Crystal; Case; Method; E_form [eV]
C11b Hf₂Cu; Hf_Cu⁰, biaxially strained by -1% in the (001) plane, supercell of 27 atoms, copper-rich; PET-OMat-S (machine-learned potential); 2.38
B4 MgO; Cuᵢ⁰, oxygen-rich, 48 atoms/cell; r2SCAN; 5.61